{"formula": "O3/Ru(0001) with 1.9 EtCp nm⁻² preadsorbed", "case": "1.59 nm² of surface per periodic cell", "xc": "rev-vdW-DF2", "remark": "includes a transfer of charge that depends on the cell, and is probably overstated; an adsorbed state may be short-lived; only a state on top of the layer, and a chemisorbed one may have been missed; it may split as it lands", "net Bader charge on the adsorbate [e]": -0.61, "work function change on adsorption [eV]": 0.81, "highest harmonic wavenumber of the adsorbate [cm-1]": 1003}